First-principles data

Within MACE-MPA-0 (machine-learned potential), monoclinic ordered Cd0.5Zn0.5S0.75Se0.25 (No. 8) is found to have a cell volume per atom of 24.0 A^3/atom. Within PET-OMat-S (machine-learned potential), BaSr5Pd4Cd4 (C2) is found to have a cell volume per atom of 30.6 A^3/atom. Within r2SCAN, TiFe2Si (Fm-3m) is found to have a cell volume per atom of 11.2 A^3/atom. Within PBEsol, RbSn2Br5 (I4/mcm) is found to have a cell volume per atom of 31.2 A^3/atom. orthorhombic W2Si (No. 70) was studied in r2SCAN, where its cell volume per atom equals 14.4 A^3/atom. Within r2SCAN, tetragonal Al2S3 (No. 109) is found to have a cell volume per atom of 23.9 A^3/atom. monoclinic ZnGePAs (No. 9) was studied in r2SCAN, where its cell volume per atom equals 21.1 A^3/atom. Within PBEsol, hexagonal La3Pd2CuIn3 (No. 189) is found to have a cell volume per atom of 23.0 A^3/atom. Y2In4O9 (Cm) was studied in SevenNet-l3i5 (machine-learned potential), where its cell volume per atom equals 13.3 A^3/atom. Within r2SCAN, tetragonal MgAgBi (No. 129) is found to have a cell volume per atom of 23.6 A^3/atom. Cd4Au4In3Sn (P-43m) was studied in MS-PBEl, where its cell volume per atom equals 23.0 A^3/atom. Within r2SCAN+D3(BJ), TaMo2Se4S2 (Cm) is found to have a cell volume per atom of 20.0 A^3/atom.